First-principles data

LC-ωPBE-D3(BJ)/SMD//B3LYP-D4 with no outer waters predicts that the aqueous conversion of [Cd(C2H8N2)(H2O)4]²⁺ (octahedral, singlet, ligand bound by 2 amine N) to [Cd(C2H8N2)(H2O)2]²⁺ (tetrahedral, singlet, ligand bound by 2 amine N) (balanced by liquid water; ligand, in any protonation state: ethylenediamine) (remark: not checked against measurements) has a standard Gibbs energy change at 25 °C of 13.0 kJ/mol. PBE0-D3(BJ)/SMD//B3LYP-D4 with no outer waters gives the aqueous conversion of [Cd(C3H4N2)(H2O)5]²⁺ (octahedral, singlet, ligand bound by 1 ring N, protonated at ring N) to [Cd(C3H4N2)(H2O)4]²⁺ (trigonal bipyramidal, singlet, ligand bound by 1 ring N, protonated at ring N) (balanced by liquid water; ligand, in any protonation state: pyrazole) (remark: not checked against measurements) a standard Gibbs energy change at 25 °C of 5.1 kJ/mol. ωB97M-V/SMD//B3LYP-D4 with 12 explicit outer waters and a learned potential's vibrations gives the aqueous conversion of [Ge(HO2)2(OH)2(H2O)] (trigonal bipyramidal, singlet, ligand bound by 2 O, protonated at O ×2) to [Ge(HO2)2(OH)2] (tetrahedral, singlet, ligand bound by 2 O, protonated at O ×2) (balanced by liquid water; ligand, in any protonation state: peroxide) (remark: not checked against measurements; unsure by about 10 kJ/mol) a standard Gibbs energy change at 25 °C of 11.0 kJ/mol. ωB97M-V/SMD//B3LYP-D4 with 12 explicit outer waters and a learned potential's vibrations gives the aqueous conversion of [FeCl3(H2O)3]⁻ (octahedral, quintet) to [FeCl3(H2O)2]⁻ (trigonal bipyramidal, quintet) (water in the balanced reaction taken as liquid) (remark: not checked against measurements; unsure by about 10 kJ/mol) a standard Gibbs energy change at 25 °C of 23.0 kJ/mol. r²SCAN-D4/SMD//B3LYP-D4 with no outer waters gives the aqueous conversion of [Fe(NH3)4(H2O)2]²⁺ (octahedral, quintet) to [Fe(NH3)4(H2O)]²⁺ (trigonal bipyramidal, quintet) (water in the balanced reaction taken as liquid) (remark: not checked against measurements; a species may have a lower form) a standard Gibbs energy change at 25 °C of 7.8 kJ/mol. ωB97M-V/SMD//B3LYP-D4 with no outer waters predicts that the aqueous conversion of [CdCl2(H2O)4] (octahedral, singlet) to [CdCl2(H2O)2] (tetrahedral, singlet) (balanced by liquid water) (remark: not checked against measurements) has a standard Gibbs energy change at 25 °C of -8.0 kJ/mol. r²SCAN-D4/SMD//B3LYP-D4 with no outer waters predicts that the aqueous conversion of [Sr(NH2OH)(H2O)7]²⁺ (dodecahedral, singlet, ligand bound by 1 amine N, protonated at O on N) to [Sr(NH2OH)(H2O)7]²⁺ (dodecahedral, singlet, ligand bound by 1 O on NH, protonated at coordinated O on N) (ligand, in any protonation state: hydroxylamine) (remark: not checked against measurements) has a standard Gibbs energy change at 25 °C of 7.5 kJ/mol. PBE0-D3(BJ)/SMD//B3LYP-D4 with no outer waters gives the aqueous conversion of [ZrF(OH)(H2O)6]²⁺ (dodecahedral, singlet) to [ZrF(OH)(H2O)5]²⁺ (pentagonal bipyramidal, singlet) (water in the balanced reaction taken as liquid) (remark: not checked against measurements) a standard Gibbs energy change at 25 °C of -15.5 kJ/mol. r²SCAN-D4/SMD//B3LYP-D4 with no outer waters gives the aqueous conversion of [Ru(NH2OH)(OH)(H2O)4]²⁺ (octahedral, doublet, ligand bound by 1 amine N, protonated at O on N) to [Ru(NH2OH)(OH)(H2O)4]²⁺ (octahedral, doublet, ligand bound by 1 O on N, protonated at amine N) (ligand, in any protonation state: hydroxylamine) (remark: not checked against measurements) a standard Gibbs energy change at 25 °C of 2.7 kJ/mol. ωB97M-V/SMD//B3LYP-D4 with 12 explicit outer waters and a learned potential's vibrations gives the aqueous conversion of [Fe(C2H6O7P2)(OH)(H2O)3] (octahedral, sextet, ligand bound by 2 phosphoryl O, protonated at alcohol O and phosphoryl O ×2) to [Fe(C2H5O7P2)(H2O)4] (octahedral, sextet, ligand bound by 2 phosphoryl O, protonated at alcohol O and phosphoryl O) (balanced by liquid water; ligand, in any protonation state: 1-hydroxyethane-1,1-diphosphonate) (remark: not checked against measurements; unsure by about 10 kJ/mol) a standard Gibbs energy change at 25 °C of 4.0 kJ/mol. ωB97M-V/SMD//B3LYP-D4 with 12 explicit outer waters and a learned potential's vibrations predicts that the aqueous conversion of [NbO(C2H3O2)(OH)2(H2O)] (octahedral, singlet, ligand bound by 2 carboxyl O) to [NbO(C2H3O2)(OH)2(H2O)2] (octahedral, singlet, ligand bound by 1 carboxyl O) (balanced by liquid water; ligand, in any protonation state: acetate) (remark: not checked against measurements; unsure by about 10 kJ/mol) has a standard Gibbs energy change at 25 °C of 2.0 kJ/mol. PBE0-D3(BJ)/SMD//B3LYP-D4 with no outer waters predicts that the aqueous conversion of [Hg(C5H7O2)(H2O)]⁺ (linear, singlet, ligand bound by 1 C) to [Hg(C5H7O2)(H2O)2]⁺ (T-shaped, singlet, ligand bound by 1 C) (balanced by liquid water; ligand, in any protonation state: acetylacetonate) (remark: not checked against measurements) has a standard Gibbs energy change at 25 °C of 5.2 kJ/mol. ωB97M-V/SMD//B3LYP-D4 with no outer waters gives the aqueous conversion of [GeF3(OH)2]⁻ (trigonal bipyramidal, singlet) to [GeF3(OH)2(H2O)]⁻ (octahedral, singlet) (balanced by liquid water) (remark: not checked against measurements) a standard Gibbs energy change at 25 °C of 24.1 kJ/mol. PBE0-D3(BJ)/SMD//B3LYP-D4 with no outer waters predicts that the aqueous conversion of [HfCl(OH)3(H2O)2] (distorted octahedral, singlet) to [HfCl(OH)3(H2O)3] (capped octahedral, singlet) (balanced by liquid water) (remark: not checked against measurements) has a standard Gibbs energy change at 25 °C of 29.9 kJ/mol. ωB97M-V/SMD//B3LYP-D4 with no outer waters gives the aqueous conversion of [Fe(C10H12N2O8)(H2O)]⁻ (pentagonal bipyramidal, sextet, ligand bound by 2 amine N and 4 carboxyl O) to [Fe(C10H12N2O8)]⁻ (octahedral, sextet, ligand bound by 2 amine N and 4 carboxyl O) (balanced by liquid water; ligand, in any protonation state: ethylenediaminetetraacetate) (remark: not checked against measurements; a ligand is largely a radical, so the oxidation state is only formal) a standard Gibbs energy change at 25 °C of -5.4 kJ/mol. PBE0-D3(BJ)/SMD//B3LYP-D4 with no outer waters gives the aqueous conversion of [Al(C2H3O2)(OH)(H2O)4]⁺ (octahedral, singlet, ligand bound by 1 carboxyl O) to [Al(C2H3O2)(OH)(H2O)3]⁺ (octahedral, singlet, ligand bound by 2 carboxyl O) (balanced by liquid water; ligand, in any protonation state: acetate) (remark: not checked against measurements) a standard Gibbs energy change at 25 °C of 4.9 kJ/mol.